Calculated properties

[DFT (LDA)] (001) superlattice composed of the perovskites SrTiO3 and SrSnO3, alternating slabs 1 and 1 cation planes thick, cell and ions relaxed without stress, sp. gr. P1, pseudocubic axes ordered a ≤ b (remark: the same calculation in r2SCAN+rVV10 missed its lab check; functionals disagree on how polar it is; the cell is polar, so this may be a frozen ferroelectric's response; its symmetry isn't settled; omits the quantum motion that keeps real SrTiO3 non-polar): soft-mode frequency (E ∥ a) = 60 cm⁻¹, soft-mode wavenumber along b = 33 cm⁻¹, wavenumber of the soft transverse optical phonon polarised along c = 33 cm⁻¹, ratio of the soft-mode dielectric strength to the ionic permittivity along a = 0.93, soft-mode fraction of the ionic dielectric constant along b = 0.90, ratio of the soft-mode dielectric strength to the ionic permittivity along c = 0.13
[DFT (LDA)] anatase TiO2 co-doped with 1 Zn on Ti and 2 F on O sites per 8 formula units, lowest-energy configuration found, relaxed to zero stress, space group P-42m, parent anatase axes with a ≤ b (remark: the same calculation in r2SCAN+rVV10 missed its lab check): soft-mode frequency (E ∥ a) = 67 cm⁻¹, soft-mode wavenumber along b = 67 cm⁻¹, wavenumber of the soft transverse optical phonon polarised along c = 309 cm⁻¹, ratio of the soft-mode dielectric strength to the ionic permittivity along a = 0.10, soft-mode fraction of the ionic dielectric constant along b = 0.10, ratio of the soft-mode dielectric strength to the ionic permittivity along c = 0.28
[DFT (LDA)] rutile cell of 16 TiO2 formula units with substitution of 1 Al for Ti and 1 F for O, stress-free Cm structure, most stable atomic arrangement found, ideal rutile cell setting (a ≤ b) (remark: the same calculation in r2SCAN+rVV10 missed its lab check; the cell is polar, so this may be a frozen ferroelectric's response; undoped rutile TiO2 comes out much too soft): soft-mode frequency (E ∥ a) = 127 cm⁻¹, soft-mode wavenumber along b = 127 cm⁻¹, wavenumber of the soft transverse optical phonon polarised along c = 85 cm⁻¹, ratio of the soft-mode dielectric strength to the ionic permittivity along a = 0.20, soft-mode fraction of the ionic dielectric constant along b = 0.20, ratio of the soft-mode dielectric strength to the ionic permittivity along c = 0.34
[DFT-PBEsol] anatase TiO2 with 1 Ca for Ti and 1 O vacancy in 8 formula units, lowest arrangement found, stress-free, space group Cm, the ideal anatase cell's axes a ≤ b (remark: the same calculation in r2SCAN+rVV10 missed its lab check; the anatase cell is probably only metastable; the cell is polar, so this may be a frozen ferroelectric's response): soft-mode frequency (E ∥ a) = 62 cm⁻¹, soft-mode wavenumber along b = 100 cm⁻¹, wavenumber of the soft transverse optical phonon polarised along c = 352 cm⁻¹, ratio of the soft-mode dielectric strength to the ionic permittivity along a = 0.19, soft-mode fraction of the ionic dielectric constant along b = 0.18, ratio of the soft-mode dielectric strength to the ionic permittivity along c = 0.18
[r²SCAN+rVV10] Hf-doped CaTiO3 perovskite (1 Hf replacing Ti per 8 f.u.), stress-free, space group P1, pseudocubic axes a ≤ b ≤ c (remark: this method missed its lab check; functionals disagree on how polar it is; the cell is polar, so this may be a frozen ferroelectric's response): soft-mode frequency (E ∥ a) = 82 cm⁻¹, soft-mode wavenumber along b = 86 cm⁻¹, wavenumber of the soft transverse optical phonon polarised along c = 82 cm⁻¹, ratio of the soft-mode dielectric strength to the ionic permittivity along a = 0.30, soft-mode fraction of the ionic dielectric constant along b = 0.29, ratio of the soft-mode dielectric strength to the ionic permittivity along c = 0.17
[DFT (LDA)] layered Ruddlesden-Popper perovskite Sr4Ti3O10, (001) film clamped to the lattice of SrMoO3, space group Aea2, the ideal Ruddlesden-Popper cell's axes a ≤ b (remark: the same calculation in r2SCAN+rVV10 missed its lab check; the cell is polar, so this may be a frozen ferroelectric's response; r2SCAN+rVV10 missed a lab check of how strain shifts anatase's soft mode): soft-mode frequency (E ∥ a) = 114 cm⁻¹, soft-mode wavenumber along b = 114 cm⁻¹, wavenumber of the soft transverse optical phonon polarised along c = 181 cm⁻¹, ratio of the soft-mode dielectric strength to the ionic permittivity along a = 0.29, soft-mode fraction of the ionic dielectric constant along b = 0.29, ratio of the soft-mode dielectric strength to the ionic permittivity along c = 0.23
[r²SCAN+rVV10] perovskite CaTiO3, (001) film at 0% biaxial strain, space group Pnma, pseudocubic axes a ≤ b (remark: this method missed its lab check; r2SCAN+rVV10 missed a lab check of how strain shifts anatase's soft mode): soft-mode frequency (E ∥ a) = 70 cm⁻¹, soft-mode wavenumber along b = 67 cm⁻¹, wavenumber of the soft transverse optical phonon polarised along c = 67 cm⁻¹, ratio of the soft-mode dielectric strength to the ionic permittivity along a = 0.75, soft-mode fraction of the ionic dielectric constant along b = 0.27, ratio of the soft-mode dielectric strength to the ionic permittivity along c = 0.80
[r²SCAN+rVV10] perovskite BaTiO3 with 1 Ti for Ba and 1 Ba vacancy in 8 formula units, lowest arrangement found, stress-free, space group Pm, pseudocubic axes a ≤ b ≤ c (remark: this method missed its lab check; the cell is polar, so this may be a frozen ferroelectric's response): soft-mode frequency (E ∥ a) = 22 cm⁻¹, soft-mode wavenumber along b = 187 cm⁻¹, wavenumber of the soft transverse optical phonon polarised along c = 166 cm⁻¹, ratio of the soft-mode dielectric strength to the ionic permittivity along a = 0.73, soft-mode fraction of the ionic dielectric constant along b = 0.35, ratio of the soft-mode dielectric strength to the ionic permittivity along c = 0.23
[r²SCAN+rVV10] SrSnO3 perovskite, (110) film, biaxial ε∥ = -2%, SG Pnma, pc axes a ≤ b (remark: this method missed its lab check; r2SCAN+rVV10 missed a lab check of how strain shifts anatase's soft mode): soft-mode frequency (E ∥ a) = 158 cm⁻¹, soft-mode wavenumber along b = 158 cm⁻¹, wavenumber of the soft transverse optical phonon polarised along c = 162 cm⁻¹, ratio of the soft-mode dielectric strength to the ionic permittivity along a = 0.12, soft-mode fraction of the ionic dielectric constant along b = 0.12, ratio of the soft-mode dielectric strength to the ionic permittivity along c = 0.28
[DFT (LDA)] layered Ruddlesden-Popper perovskite Sr4Zr3O10, P21/c symmetry, relaxed to zero stress, a ≤ b along the ideal RP parent axes (remark: the same calculation in r2SCAN+rVV10 missed its lab check; the Ruddlesden-Popper cell can't hold tilts that may lower it): soft-mode frequency (E ∥ a) = 144 cm⁻¹, soft-mode wavenumber along b = 144 cm⁻¹, wavenumber of the soft transverse optical phonon polarised along c = 156 cm⁻¹, ratio of the soft-mode dielectric strength to the ionic permittivity along a = 0.15, soft-mode fraction of the ionic dielectric constant along b = 0.15, ratio of the soft-mode dielectric strength to the ionic permittivity along c = 0.20
[r²SCAN+rVV10] Ruddlesden-Popper Sr3Ti2O7 with 4 Pb for Sr in 2 formula units, lowest arrangement found, stress-free, space group C2/m, the ideal Ruddlesden-Popper cell's axes a ≤ b (remark: this method missed its lab check; functionals give different space groups): soft-mode frequency (E ∥ a) = 136 cm⁻¹, soft-mode wavenumber along b = 111 cm⁻¹, wavenumber of the soft transverse optical phonon polarised along c = 77 cm⁻¹, ratio of the soft-mode dielectric strength to the ionic permittivity along a = 0.50, soft-mode fraction of the ionic dielectric constant along b = 0.18, ratio of the soft-mode dielectric strength to the ionic permittivity along c = 0.34
[r²SCAN+rVV10] rutile cell of 8 TiO2 formula units with substitution of 1 Sr for Ti and 2 F for O, Imm2 symmetry, lowest in energy of the configurations tested, relaxed at zero stress, axes as in ideal rutile (a ≤ b) (remark: this method missed its lab check; undoped rutile TiO2 comes out much too soft): soft-mode frequency (E ∥ a) = 220 cm⁻¹, soft-mode wavenumber along b = 220 cm⁻¹, wavenumber of the soft transverse optical phonon polarised along c = 231 cm⁻¹, ratio of the soft-mode dielectric strength to the ionic permittivity along a = 0.49, soft-mode fraction of the ionic dielectric constant along b = 0.49, ratio of the soft-mode dielectric strength to the ionic permittivity along c = 0.35
[DFT (LDA)] perovskite SrTiO3 with 1 La for Sr and 1 Al for Ti in 4 formula units, lowest arrangement found, (001) film at 0% biaxial strain, space group P1, pseudocubic axes a ≤ b (remark: the same calculation in r2SCAN+rVV10 missed its lab check; for one orientation of the dopants; the cell is polar, so this may be a frozen ferroelectric's response; r2SCAN+rVV10 missed a lab check of how strain shifts anatase's soft mode; omits the quantum motion that keeps real SrTiO3 non-polar): soft-mode frequency (E ∥ a) = 92 cm⁻¹, soft-mode wavenumber along b = 100 cm⁻¹, wavenumber of the soft transverse optical phonon polarised along c = 172 cm⁻¹, ratio of the soft-mode dielectric strength to the ionic permittivity along a = 0.21, soft-mode fraction of the ionic dielectric constant along b = 0.31, ratio of the soft-mode dielectric strength to the ionic permittivity along c = 0.38
[DFT-PBEsol] rutile cell of 16 TiO2 formula units with 1 Ti replaced with La and 1 H inserted interstitially, space group P1, lowest-energy configuration sampled, fully relaxed at zero pressure, a ≤ b in the parent rutile frame (remark: the same calculation in r2SCAN+rVV10 missed its lab check; the rutile cell is partly reconstructed; the rutile cell can't hold a distortion that may lower it; the cell is polar, so this may be a frozen ferroelectric's response; undoped rutile TiO2 comes out much too soft): soft-mode frequency (E ∥ a) = 107 cm⁻¹, soft-mode wavenumber along b = 43 cm⁻¹, wavenumber of the soft transverse optical phonon polarised along c = 43 cm⁻¹, ratio of the soft-mode dielectric strength to the ionic permittivity along a = 0.20, soft-mode fraction of the ionic dielectric constant along b = 0.29, ratio of the soft-mode dielectric strength to the ionic permittivity along c = 0.26
[DFT-PBEsol] 4-formula-unit perovskite SrTiO3 cell containing 2 Sc in place of Ti and 1 vacant O site, stress-free monoclinic Cm phase, most stable ordering found, pseudocubic frame with a ≤ b ≤ c (remark: the same calculation in r2SCAN+rVV10 missed its lab check; omits the quantum motion that keeps real SrTiO3 non-polar): soft-mode frequency (E ∥ a) = 148 cm⁻¹, soft-mode wavenumber along b = 283 cm⁻¹, wavenumber of the soft transverse optical phonon polarised along c = 112 cm⁻¹, ratio of the soft-mode dielectric strength to the ionic permittivity along a = 0.13, soft-mode fraction of the ionic dielectric constant along b = 0.44, ratio of the soft-mode dielectric strength to the ionic permittivity along c = 0.27
[DFT-PBEsol] TiO2 (anatase, 12 f.u.) with 2 of the Ti sites occupied by Ga and 1 of the O sites vacant, lowest-energy configuration found, relaxed to zero stress, space group C2/m, parent anatase axes with a ≤ b (remark: the same calculation in r2SCAN+rVV10 missed its lab check): soft-mode frequency (E ∥ a) = 260 cm⁻¹, soft-mode wavenumber along b = 114 cm⁻¹, wavenumber of the soft transverse optical phonon polarised along c = 302 cm⁻¹, ratio of the soft-mode dielectric strength to the ionic permittivity along a = 0.51, soft-mode fraction of the ionic dielectric constant along b = 0.15, ratio of the soft-mode dielectric strength to the ionic permittivity along c = 0.25
[DFT-PBEsol] anatase TiO2 co-doped with 2 Ta on Ti and 2 N on O sites per 8 formula units, most stable arrangement identified, P2221 cell fully relaxed at 0 GPa, ideal anatase axis convention with a ≤ b (remark: the same calculation in r2SCAN+rVV10 missed its lab check): soft-mode frequency (E ∥ a) = 221 cm⁻¹, soft-mode wavenumber along b = 221 cm⁻¹, wavenumber of the soft transverse optical phonon polarised along c = 328 cm⁻¹, ratio of the soft-mode dielectric strength to the ionic permittivity along a = 0.33, soft-mode fraction of the ionic dielectric constant along b = 0.33, ratio of the soft-mode dielectric strength to the ionic permittivity along c = 0.67
[DFT-PBEsol] Hf-doped anatase TiO2 (6 Hf replacing Ti per 8 f.u.), SQS, no configurational averaging, zero stress, space group: C2/m, axes: ideal anatase cell, a ≤ b (remark: the same calculation in r2SCAN+rVV10 missed its lab check): soft-mode frequency (E ∥ a) = 121 cm⁻¹, soft-mode wavenumber along b = 239 cm⁻¹, wavenumber of the soft transverse optical phonon polarised along c = 306 cm⁻¹, ratio of the soft-mode dielectric strength to the ionic permittivity along a = 0.11, soft-mode fraction of the ionic dielectric constant along b = 0.26, ratio of the soft-mode dielectric strength to the ionic permittivity along c = 0.27
[DFT (LDA)] TiO2 in the rutile structure with Si occupying 1 of the Ti sites in 8 formula units, (110) epilayer, in-plane strain ε∥ = +2%, space group P1, rutile prototype axes a ≤ b (remark: the same calculation in r2SCAN+rVV10 missed its lab check; functionals disagree on how polar it is; for one orientation of the dopants; the cell is polar, so this may be a frozen ferroelectric's response; r2SCAN+rVV10 missed a lab check of how strain shifts anatase's soft mode; undoped rutile TiO2 comes out much too soft): soft-mode frequency (E ∥ a) = 45 cm⁻¹, soft-mode wavenumber along b = 45 cm⁻¹, wavenumber of the soft transverse optical phonon polarised along c = 35 cm⁻¹, ratio of the soft-mode dielectric strength to the ionic permittivity along a = 0.14, soft-mode fraction of the ionic dielectric constant along b = 0.41, ratio of the soft-mode dielectric strength to the ionic permittivity along c = 0.16
[DFT-PBEsol] rutile TiO2 with 3 Ga for Ti and 1 interstitial Ga in 12 formula units, lowest arrangement found, stress-free, space group P1, the ideal rutile cell's axes a ≤ b (remark: the same calculation in r2SCAN+rVV10 missed its lab check; the rutile cell can't hold a distortion that may lower it; undoped rutile TiO2 comes out much too soft): soft-mode frequency (E ∥ a) = 116 cm⁻¹, soft-mode wavenumber along b = 75 cm⁻¹, wavenumber of the soft transverse optical phonon polarised along c = 71 cm⁻¹, ratio of the soft-mode dielectric strength to the ionic permittivity along a = 0.15, soft-mode fraction of the ionic dielectric constant along b = 0.11, ratio of the soft-mode dielectric strength to the ionic permittivity along c = 0.19
[DFT (LDA)] perovskite SrHfO3 supercell of 8 formula units with 1 Sr removed and 2 H added interstitially, min-energy config. found, stress = 0, SG Pm, axes apc ≤ bpc ≤ cpc (remark: the same calculation in r2SCAN+rVV10 missed its lab check): soft-mode frequency (E ∥ a) = 83 cm⁻¹, soft-mode wavenumber along b = 179 cm⁻¹, wavenumber of the soft transverse optical phonon polarised along c = 222 cm⁻¹, ratio of the soft-mode dielectric strength to the ionic permittivity along a = 0.15, soft-mode fraction of the ionic dielectric constant along b = 0.18, ratio of the soft-mode dielectric strength to the ionic permittivity along c = 0.13
[DFT (LDA)] rutile TiO2 with 1 P for Ti and 1 N for O in 8 formula units, lowest arrangement found, stress-free, space group P1, the ideal rutile cell's axes a ≤ b (remark: the same calculation in r2SCAN+rVV10 missed its lab check; the cell is polar, so this may be a frozen ferroelectric's response; undoped rutile TiO2 comes out much too soft): soft-mode frequency (E ∥ a) = 136 cm⁻¹, soft-mode wavenumber along b = 108 cm⁻¹, wavenumber of the soft transverse optical phonon polarised along c = 176 cm⁻¹, ratio of the soft-mode dielectric strength to the ionic permittivity along a = 0.16, soft-mode fraction of the ionic dielectric constant along b = 0.10, ratio of the soft-mode dielectric strength to the ionic permittivity along c = 0.21
[r²SCAN+rVV10] LaScO3 perovskite, biaxially strained (001) film, ε = +1%, space group P21/m, pseudo-cubic frame with a ≤ b (remark: this method missed its lab check; r2SCAN+rVV10 missed a lab check of how strain shifts anatase's soft mode): soft-mode frequency (E ∥ a) = 156 cm⁻¹, soft-mode wavenumber along b = 135 cm⁻¹, wavenumber of the soft transverse optical phonon polarised along c = 156 cm⁻¹, ratio of the soft-mode dielectric strength to the ionic permittivity along a = 0.36, soft-mode fraction of the ionic dielectric constant along b = 0.59, ratio of the soft-mode dielectric strength to the ionic permittivity along c = 0.24
[DFT-PBEsol] rutile cell of 8 TiO2 formula units with 1 Ti replaced with Er and 1 H inserted interstitially, space group P1, lowest-energy configuration sampled, fully relaxed at zero pressure, a ≤ b in the parent rutile frame (remark: the same calculation in r2SCAN+rVV10 missed its lab check; the cell is polar, so this may be a frozen ferroelectric's response; undoped rutile TiO2 comes out much too soft): soft-mode frequency (E ∥ a) = 171 cm⁻¹, soft-mode wavenumber along b = 171 cm⁻¹, wavenumber of the soft transverse optical phonon polarised along c = 102 cm⁻¹, ratio of the soft-mode dielectric strength to the ionic permittivity along a = 0.64, soft-mode fraction of the ionic dielectric constant along b = 0.57, ratio of the soft-mode dielectric strength to the ionic permittivity along c = 0.22